Simulation summary

- AcInGe in #156: the learned potential PET-MAD, at its own relaxed structure and not DFT's equilibrium volume predicted by a machine-learned interatomic potential 29.46 A^3/atom, E_f (MLIP energies, MLIP-relaxed geometries) -0.593 eV per atom, MLIP energy above competing phases (MLIP-relaxed structures) 33 meV per atom
- GaIn3As4 structure under an imposed strain of −2%: GGA-PBEsol ΔEf relative to the binaries 13.2 meV per atom
- BaPt2 in P6/mmm, (11-20) surface: r2SCAN+rVV10 surface energy 1.41 J/m²
- Ru(0001) surface at a temperature of 200 °C and a pressure of 100 Pa: VASP (RPBE) lowest ΔE for place exchange with the second layer 0.00 eV, forward activation energy of the OH + H step 1.12 eV, log10 of the cleaning time in s 4.19
- NaLuO2 in #15: r²SCAN total magnetic moment per atom 0.00 μ_B/atom
- HoThAl4 in #71: r²SCAN (remark: 4f levels left out) theoretical band gap Eg 0.00 eV
- CsCuThTe3 in Cmcm: r²SCAN total magnetic moment per atom 0.00 μ_B/atom
- Y4Ge3SiO14 in #166: r²SCAN formation energy from the elements -2.98 eV per atom